Task: estimate the r²SCAN+rVV10 result for vanadium on W's site beside O on Se's site in free-standing monolayer 2H-WSe2 (remark: such values missed their lab check).
Answer: transition level above valence band (0/-1) 0.57 eV, transition level below conduction band (0/-1) 1.13 eV and transition level relative to the vacuum level (0/-1) -4.78 eV

Q: What does hybrid DFT (HSE06) give for the Ge(N) defect in beta-Si3N4 (lowest formation energy configuration for each q) (remark: its two charges lie on unlike sites or axes; not checked against measurements)?
A: The transition level above valence band (+3/+1) is 0.59 eV, the pressure coefficient of the transition level's height above the valence band (+3/+1) is 41 meV/GPa and the pressure coefficient of the transition level's depth below the conduction band (+3/+1) is -27 meV/GPa.

Q: What does hybrid DFT (HSE06) give for a nearest-neighbor Al(Hf)–N(O) pair in polar orthorhombic HfO2 in Pca21, no. 29 (lowest formation energy configuration for each q) (remark: not checked against measurements)?
A: The transition level above valence band (+3/+1) is 2.04 eV, the pressure coefficient of the transition level's height above the valence band (+3/+1) is -4 meV/GPa and the pressure coefficient of the transition level's depth below the conduction band (+3/+1) is 13 meV/GPa.

Q: What does hybrid DFT (HSE06) give for a nearest-neighbor V(Ga)–F(i) pair in wurtzite GaN in P63mc, no. 186 (lowest formation energy configuration for each q) (remark: not checked against measurements)?
A: The transition level above valence band (-1/-2) is 2.00 eV, the pressure coefficient of the transition level's height above the valence band (-1/-2) is 6 meV/GPa and the pressure coefficient of the transition level's depth below the conduction band (-1/-2) is 33 meV/GPa.

Task: estimate the HSE06 + a hydrogenic model with r²SCAN's band mass result for the Li(i) defect in hexagonal GeO2 (remark: a lower state may be missing; the host's gap may be too narrow; this method missed its lab check).
Answer: transition level above valence band (+1/0) 5.70 eV and transition level below conduction band (+1/0) 0.16 eV

Q: What does r²SCAN+rVV10 give for free-standing GaS monolayer with an Ti adatom (remark: the same atoms are lower as another defect; an unsure charge correction; such values missed their lab check)?
A: The transition level above valence band (-1/-2) is 3.00 eV, the transition level below conduction band (-1/-2) is -0.19 eV and the transition level relative to the vacuum level (-1/-2) is -3.50 eV.

Q: What does DD-RSH-CAM give for the B(Ti) defect in cubic SrTiO3 in Pm-3m, no. 221 (remark: this method missed its lab check)?
A: The transition level above valence band (+3/-1) is 1.52 eV and the transition level below conduction band (+3/-1) is 2.75 eV.

Q: What does DD-RSH-CAM give for the Mn(Si) defect in GeSi3 in P-4m2, no. 115 (at the 2g position of the ordered alloy, a site surrounded by 2 Si and 2 Ge atoms at 2.38 Å on average) (remark: less sure for a partly filled d or f shell; a charge may not be stable; this method missed its lab check)?
A: The transition level above valence band (+1/0) is 0.11 eV and the transition level below conduction band (+1/0) is 0.78 eV.

Q: What does HSE06 on r²SCAN geometries give for a single interstitial Mo atom in a-Si2N2O (most stable site in each amorphous cell, cell-averaged) (remark: not checked against measurements; a learned potential made the glass; the guest binds to a flaw of the glass in some cells)?
A: The transition level above valence band (+3/+2) is 0.21 eV, the transition level above valence band (+2/+1) is 1.37 eV and the transition level above valence band (+1/0) is 2.04 eV.

Q: What does DD-RSH-CAM give for the Ar(i) defect in ferroelectric orthorhombic ZrO2 (remark: the carriers may be the host's own; a lower state may be missing; the guest may have taken a host atom's site; this method missed its lab check)?
A: The transition level above valence band (+2/0) is 2.43 eV and the transition level below conduction band (+2/0) is 4.03 eV.

Q: What does DFT (r2SCAN) give for a single interstitial Al atom in a-LaAlO3 (most stable site in each amorphous cell, cell-averaged) (remark: not checked against measurements; a learned potential made the glass; a charge between them is left out, as it didn't stay on the guest)?
A: The transition level above valence band (+3/+1) is 3.51 eV.

Q: What does hybrid DFT (HSE06) give for the As(In) defect in InSb-I (remark: an unsure finite-size correction; a lower state may be missing; spin-orbit coupling matters here, and is left out; this method missed its lab check)?
A: The transition level above valence band (+1/0) is 0.34 eV and the transition level below conduction band (+1/0) is 0.02 eV.

Task: estimate the dielectric-dependent range-separated hybrid r²SCAN result for Re_Ti in free-standing monolayer TiS3 (remark: depends on the cell's size; such values missed their lab check).
Answer: transition level above valence band (0/-1) 1.59 eV, transition level below conduction band (0/-1) -0.08 eV and transition level relative to the vacuum level (0/-1) -4.44 eV

Q: What does r²SCAN with HSE06 band edges give for the Cl(i) defect in zinc-blende BP in F-43m, no. 216 (remark: a lower state may be missing)?
A: The transition level above valence band (+1/0) is 1.37 eV and the transition level below conduction band (+1/0) is 0.59 eV.

Task: estimate the hybrid DFT (HSE06) result for a nearest-neighbor O(N)–V(B) pair in zinc-blende BN (lowest formation energy configuration for each q) (remark: not checked against measurements).
Answer: transition level above valence band (-1/-2) 2.86 eV, pressure coefficient of the transition level's height above the valence band (-1/-2) 6 meV/GPa and pressure coefficient of the transition level's depth below the conduction band (-1/-2) -2 meV/GPa

Q: What does r²SCAN with HSE06 band edges give for Au on Zr's site in HfZrO4 in P-1 (an ordered alloy) (remark: spin-orbit coupling matters here, and is left out; less sure for a partly filled d or f shell; the host's gap may be too narrow)?
A: The transition level above valence band (+1/-1) is 1.48 eV, the transition level below conduction band (+1/-1) is 3.90 eV, the transition level above valence band (-1/-2) is 3.29 eV, the transition level below conduction band (-1/-2) is 2.08 eV, the transition level above valence band (-2/-3) is 3.77 eV and the transition level below conduction band (-2/-3) is 1.61 eV.

Task: estimate the dielectric-dependent range-separated hybrid r²SCAN result for an extra S atom at an interstitial site inside free-standing Janus monolayer WSSe in the 2H phase (remark: the same atoms are lower as another defect; a charge is only barely stable; such values missed their lab check).
Answer: transition level above valence band (0/-1) 2.68 eV, transition level below conduction band (0/-1) 0.08 eV, transition level relative to the vacuum level (0/-1) -3.43 eV, transition level above valence band (-1/-2) 2.77 eV, transition level below conduction band (-1/-2) -0.01 eV and transition level relative to the vacuum level (-1/-2) -3.34 eV

Q: What does HISS give for the Ru(Al) defect in alpha-Al2O3 (N↑ − N↓ equivalent to 0 μB at q = -1 and 1 μB at q = -2) (remark: one charge is never the lowest (negative U); this method missed its lab check)?
A: The transition level above valence band (-1/-2) is 8.52 eV and the transition level below conduction band (-1/-2) is 0.93 eV.

Task: estimate the r²SCAN with HSE06 band edges result for the Sn(Sc) defect in cubic Sc2O3 in Ia-3, no. 206 (Wyckoff 8a site, 6-fold coordinated by O, mean neighbour distance 2.12 Å) (remark: the host's gap may be too narrow; this method missed its lab check).
Answer: transition level above valence band (+1/-1) 4.34 eV and transition level below conduction band (+1/-1) 1.35 eV

Q: What does hybrid DFT (HSE06) give for free-standing monolayer phosphorene with an In adatom (remark: depends on the cell's size; such values missed their lab check)?
A: The transition level above valence band (+1/0) is 1.11 eV, the transition level below conduction band (+1/0) is 0.49 eV, the transition level relative to the vacuum level (+1/0) is -4.35 eV, the transition level above valence band (0/-1) is 2.00 eV, the transition level below conduction band (0/-1) is -0.40 eV and the transition level relative to the vacuum level (0/-1) is -3.46 eV.

Q: What does DFT (r2SCAN) give for the Fe(Si) defect in 4H-SiC in P63mc, no. 186 (lowest formation energy configuration for each q) (remark: not checked against measurements)?
A: The transition level above valence band (0/-1) is 0.90 eV, the pressure coefficient of the transition level's height above the valence band (0/-1) is 9 meV/GPa and the pressure coefficient of the transition level's depth below the conduction band (0/-1) is -7 meV/GPa.

Task: estimate the hybrid DFT (HSE06) result for a nearest-neighbor O(N)–V(Al) pair in wurtzite AlN in P63mc, no. 186 (lowest formation energy configuration for each q) (remark: the spin is unsure; not checked against measurements).
Answer: transition level above valence band (0/-1) 1.96 eV, pressure coefficient of the transition level's height above the valence band (0/-1) 3 meV/GPa and pressure coefficient of the transition level's depth below the conduction band (0/-1) 40 meV/GPa

Task: estimate the r²SCAN+rVV10 with HSE06 band edges result for Cu on Zn's site in ZnTe in F-43m (remark: spin-orbit coupling matters here, and is left out; less sure for a partly filled d or f shell; this method missed its lab check).
Answer: transition level above valence band (0/-1) 0.24 eV and transition level below conduction band (0/-1) 2.08 eV
Experimentally, ZnTe (F-43m) has a defect level above the valence band of 148 meV (for Cu, acceptor) and a defect level above the valence band of 150 meV (for Cu, acceptor).

Q: What does r²SCAN+rVV10 give for Mo vacancy in freestanding monolayer 2H-MoSe2 (remark: such values missed their lab check)?
A: The transition level above valence band (-1/-2) is 1.88 eV, the transition level below conduction band (-1/-2) is -0.31 eV and the transition level relative to the vacuum level (-1/-2) is -3.70 eV.